Calculated properties

Sr4AsBr5 (space group C2/m) by r2SCAN+SOC → VB spin splitting 0.00 meV, coefficient α of the SOC-induced valence-band spin splitting 0.00 eV Å, CB spin splitting 0.00 meV, conduction-band spin-splitting coefficient α 0.00 eV Å